Task: estimate the r2SCAN result for PbBeO$_{3}$ (lead beryllium oxide) (R$\bar{3}$c, No. 167).
Answer: mean atomic volume 11.3 Å^3/atom

Task: estimate the r2SCAN result for PbBiO2F (P21/m).
Answer: magnetic moment per atom 0.00 μ_B/atom